Computed values

| Formula | System | Theory | Remark | Result |
|---|---|---|---|---|
| gaseous Si(OH)2(OMe)⁻ | singlet, anion of: dihydroxo(methoxo)silicon | ωB97X-D3(BJ) | - | shortest Si–O bond length (central atom to ligand) 1.717 Å; maximum centre-to-ligand Si–O distance 1.749 Å; smallest O–Si–O valence angle 95 degrees; largest O–Si–O bond angle 102 degrees |
| gas-phase EI fragmentation RhClBr + e⁻ → [RhCl]⁺ + Br + 2e⁻ | - | r²SCAN-D4//ωB97X-D3(BJ) | not checked against measurements | thermochemical onset at 0 K 11.77 eV |
| 5-atom Ag cluster adsorbed on Si(111) whose top Si atoms each carry one CH₃ | lowest form found, unreacted with the surface | DFT-PBEsol | the same calculation in r2SCAN+rVV10 missed its lab check; the program warned about an electronic state | −E_form per atom of the adsorbed cluster, relative to isolated adatoms (positive = stable) 1.38 eV; detachment energy of one atom to an isolated adatom 1.63 eV; ΔE per atom relative to bulk metal 1.57 eV; energy released per atom on forming the adsorbed cluster from free gas-phase atoms (positive if exothermic) 1.52 eV; energy to split into supported clusters of 3 and 2 atoms 1.79 eV |
| NH2 adsorbed on bare bixbyite Y2O3(111) | coverage 0.52 per nm², intact | RPBE-D3//r²SCAN+rVV10 | not checked against measurements | electronic adsorption energy ΔE_ads, exothermic negative -1.06 eV |